Y₂Hf₂O₅S₂ (space group I4/mmm), electrons
functional: HSE06 with spin–orbit coupling
Seebeck coefficient at 300 K (doping 1e+18 per cm³): -471 μV/K
Seebeck coefficient at 300 K (doping 1e+19 per cm³): -274 μV/K
Seebeck coefficient at 300 K (doping 1e+20 per cm³): -87 μV/K
Seebeck coefficient at 300 K (doping 1e+21 per cm³): -31 μV/K

PdBr₂ (space group C2/c), holes
functional: r²SCAN with spin–orbit coupling
remark: The undoped crystal's own electrons and holes change the coefficient by 10 μV/K or more up to 10¹⁸ per cm³ at 600 K and up to 10¹⁹ at 900 K, and the second set's often at heavier doping and lower temperature too. Those values, of which some even have their sign reversed, hang on the gap, and on giving electrons and holes the same relaxation time. r2SCAN usually makes a gap too narrow. HSE06 gives these bands a gap of 1.84 eV
Seebeck coefficient at 300 K (doping 1e+18 per cm³): 582 μV/K
Seebeck coefficient at 300 K (doping 1e+19 per cm³): 385 μV/K
Seebeck coefficient at 300 K (doping 1e+20 per cm³): 202 μV/K
Seebeck coefficient at 300 K (doping 1e+21 per cm³): 92 μV/K